DFT results

formula & symmetry & system & theory & remark & rate of change of the diffusion barrier with equibiaxial tensile strain in the (001) plane [meV/%] & dE_m/dε (uniaxial stress ∥ [100], tensile ε > 0) [meV/%] \\
\hline
ZrSiO4 & I41/amd & Cu migration by the interstitial mechanism, path: the lowest for long-range travel along one line, charge +2 & HSE06 & the supercell may bias an open shell's anisotropy; not checked against measurements & -29 & -14 \\